Simulation summary

Crystal & Symmetry & System & Method & Remark & d_min(Ca–F) at peak stress (neighbor pairs of the unstrained lattice) [Å] & Maximum Ca–F bond length at peak stress (bonds as defined in the unstrained crystal) [Å] & Minimum F–F distance at maximum stress among atoms that are neighbors in the unstrained crystal [Å] & d_max(F–F) at peak stress over the neighbour pairs of the undeformed lattice [Å] \\
\hline
CaF₂ & Fm-3m & fluorite-type structure, in shear on (001) along [100], other stresses relaxed & DFT (r2SCAN) & past the first instability in r2SCAN & 2.21 & 2.74 & 2.62 & 3.11 \\